{"compound": "GaCl3 adsorbed on Ru(0001), with a full layer of H in fcc hollows", "system": "coverage 0.99 per nm², intact", "method": "r2SCAN+rVV10", "Q_Bader(adsorbate), net [e]": -0.25, "adsorbate-induced work function change [eV]": 1.29}